Simulation summary

scalar-relativistic r2SCAN run on an isolated pair of neutral As and Se atoms, lowest electronic state found, positive if the Se end is positive finished: electric dipole moment μ(r = 2 Å) = -0.41 D
HSE06 on r2SCAN geometries run on interstitial Cu in amorphous Ge2As3Se5, charge +1, mean over cells (remark: not checked against measurements; a learned potential made the glass; the guest binds to a flaw of the glass in some cells) finished: barrier for 10 Å migration out of its deepest site = 0.88 eV
transition-state theory on rev-vdW-DF2//r2SCAN+rVV10 (no better than guessing on published processes) run on clean tungsten (110) versus OH-terminated amorphous InGaZnO4 (6.9 OH/nm²), initial uptake of tetrakis(dimethylamido)hafnium after the inhibitor (dimethylamino)trimethylsilane (100 Pa; a full layer wherever it stays), precursor at 10 Pa (remark: this method missed its lab check on sticking probabilities; first steps on ideal surfaces, not a film's selectivity; one patch of a glass that a learned potential made; the slab has a lower form; this approach missed its lab check on selectivity; uptake on InGaZnO4 is rough; uptake on W(110) may be too high) finished: log10 of the uptake rate ratio of W(110) to InGaZnO4 at 150 °C = 20.7, log10 of the uptake rate ratio of W(110) to InGaZnO4 at 250 °C = 16.6, log10 of the uptake rate ratio of W(110) to InGaZnO4 at 350 °C = 13.7
scalar-relativistic Hartree-Fock run on isolated Br⁰–Ta⁰ atom pair, lowest electronic state found, relative to the separate atoms (remark: not checked against measurements) finished: pair interaction energy at an interatomic distance of 0.35 Å = 8737.6 eV, pair interaction energy at an interatomic distance of 0.4 Å = 5955.8 eV, pair interaction energy at an interatomic distance of 0.45 Å = 4198.6 eV, pair interaction energy at an interatomic distance of 0.5 Å = 3020.0 eV, pair interaction energy at an interatomic distance of 0.6 Å = 1581.5 eV, pair interaction energy at an interatomic distance of 0.7 Å = 880.1 eV